First-principles data

Compound	Symmetry	System	Functional	Remark	Substitution energy [eV]
B20 cobalt monosilicide	P213, cubic	germanium substituting for silicon, 1-in-16 replacement	PET-OMat-S (machine-learned potential)	-	1.0
D03 Mg3La	-	calcium substituting for lanthanum, 1-in-8 replacement	PET-OMat-S (machine-learned potential)	-	0.4
zircon-type BTaO4	-	tungsten substituting for tantalum, 1-in-6 replacement	PBEsol	-	3.9
InCu3O2	R-3m, rhombohedral	fluorine substituting for oxygen, 1-in-8 replacement	PBEsol	-	-0.4
zinc-blende aluminum monophosphide	F-43m, cubic	germanium substituting for phosphorus, 1-in-16 replacement	PBE+D3	doubtful	2.5
CsCdF3	R-3m	Ba substituting for Cs, under +3% of biaxial strain in the (111) plane (on the ordered crystal's own axes), 1 in 8	PBE	doubtful	-1.5
Li2ZnSi3	Cm, monoclinic	arsenic substituting for silicon (next to 6 Li, 1 Si and 3 Zn), 1-in-12 replacement	PET-OMAD-S (machine-learned potential)	-	-0.4
Be4Te3Se	P-43m	As substituting for Te, 1 in 12	LDA	doubtful: it includes the strain energy of another functional's geometry	1.1
WIr3O8	Cmmm, orthorhombic	nitrogen substituting for oxygen (site 1 of 3), 1-in-16 replacement	r2SCAN+rVV10	doubtful: it includes the strain energy of another functional's geometry	1.6
Al7P2As5	R3m, rhombohedral	tin substituting for arsenic (site 4 of 5), 1-in-15 replacement	r2SCAN	-	2.8
SnSi2Ge3	P3m1, trigonal	gallium substituting for tin, 1-in-4 replacement	LDA	doubtful: it includes the strain energy of another functional's geometry	-0.1
Sn4As3	R-3m, rhombohedral	silicon substituting for arsenic (site 1 of 2), 1-in-12 replacement	PBEsol	-	0.7
3C-SiC	F-43m	B substituting for Si, 1 in 16	PBEsol	-	2.4
Ga4Al4P3As5	Pm, monoclinic	tin substituting for gallium (site 4 of 4), 1-in-8 replacement	WC	doubtful: it includes the strain energy of another functional's geometry	1.2
GeSi9	R3m	Ga substituting for Ge, 1 in 4	r2SCAN	-	0.6
Ge3Si5	P3m1	P substituting for Si (site 1 of 5), under -3% of biaxial strain in the (0001) plane, 1 in 20	PBE	-	0.3
C (carbon)	Fmmm, orthorhombic	substitutional boron, 1-in-64 replacement	r2SCAN	doubtful: it includes the strain energy of another functional's geometry	0.9
Sn2SSe	R-3m	Br substituting for Se, 1 in 7	PBE	doubtful	0.1
WTiTe4	P-6m2, hexagonal	bromine substituting for tellurium (next to 3 W), 1-in-16 replacement	LDA	doubtful: it includes the strain energy of another functional's geometry	-0.4
Li2PdIn	F-43m, cubic	gallium substituting for indium, 1-in-8 replacement	vdW-DF-C09	doubtful: it includes the strain energy of another functional's geometry	-0.2
cotunnite-type calcium dihydride	Pnma, orthorhombic	yttrium substituting for calcium, 1-in-8 replacement	MS2	doubtful: it includes the strain energy of another functional's geometry	0.6
MgInAlO4	Imma, orthorhombic	germanium substituting for aluminum, 1-in-4 replacement	AM05	doubtful: it includes the strain energy of another functional's geometry	4.8
Au	Fm-3m	Co substituting for Au, 1 in 27	r2SCAN+rVV10	-	1.2
Al4Se3S	P3m1, trigonal	lead substituting for aluminum (site 2 of 4), (0001)-oriented, in-plane biaxial strain of +3%, 1 of 16 sites doped	PBEsol+D3(BJ)	doubtful: it includes the strain energy of another functional's geometry	1.7